[r²SCAN+rVV10] Sn2Ge2SSe3 [Pm], (001) in-plane biaxial strain of +3% (remark: doubtful): conduction-band effective mass = 0.39 m₀
[PBE] BaSrTi2O6 (barium strontium titanium oxide) [Fm-3m], applied [110]–[001] shear of +1.5% (remark: doubtful: the result may have an error that comes from the set-up or the analysis): conduction-band effective mass = 0.61 m₀
[PBE] GeSi3O8 [C2/m], using the SnSi3O8 cell parameters: conduction-band effective mass = 0.33 m₀
[PBE] Zn2SSe [P3m1], (0001) in-plane biaxial strain of -0.5%: conduction-band effective mass = 0.14 m₀